monoclinic O2Zr, Cr at the Zr position (Cr_{Zr}), charge 0, spin 1, about C1 symmetry, nucleus: Zr with 7 O at 2.06 to 2.28 Å, 3.27 Å from the atom with the most spin by HSE06 hybrid DFT (remark: hardly checked against measurements for such a metal; the isotropic part is numerically unsure by about 3 MHz; the isotropic part lacks core polarization) → zirconium-91 principal hyperfine coupling (smallest in magnitude) -4.37 MHz, intermediate-magnitude principal value of the ⁹¹Zr hyperfine tensor -4.96 MHz, largest-magnitude principal value of the ⁹¹Zr hyperfine tensor -6.31 MHz